Calculated properties

Task: estimate the DFT-r2SCAN result for ordered Hf0.5Ti0.5As [R3m].
Answer: electron occupation of the 5d subshell per hafnium atom 3.1, electron occupation of the 3d subshell per titanium atom 3.0, titanium 3d band centre (filled states only, Fermi level at zero) -2.21 eV, electron occupation of the 4s subshell per arsenic atom 1.5, arsenic 4s band centre (filled states only, Fermi level at zero) -11.94 eV and electron occupation of the 4p subshell per arsenic atom 3.8

Q: What does r²SCAN+rVV10 give for La4SnAsTe2 [P2/m]?
A: The tellurium 5s band centre (filled states only, Fermi level at zero) is -11.87 eV, the electron occupation of the 5p subshell per tellurium atom is 4.4 and the tellurium 5p band centre (filled states only, Fermi level at zero) is -3.62 eV.

Q: What does DFT-r2SCAN give for TaMnFeIr [F-43m]?
A: The minimum Mn–Fe interatomic distance is 2.64 Å, the minimum Mn–Ir interatomic distance is 2.64 Å and the minimum Ta–Fe interatomic distance is 2.64 Å.

Q: What does r²SCAN+rVV10 give for cesium magnesium chloride [P63/mmc]?
A: The shear modulus of elasticity is 10.1 GPa, the elastic modulus is 25.9 GPa, the negative ratio of transverse to axial strain is 0.29, the mass per unit volume is 3.19 g/cc, the bulk modulus −V(∂P/∂V) is 20.0 GPa and the universal anisotropy index A^U is 2.3.
Experimentally, CsMgCl3 (P63/mmc) has a density of 3.07 g/cm³ (hexagonal, CsNiCl3 type, single crystal, directly measured density).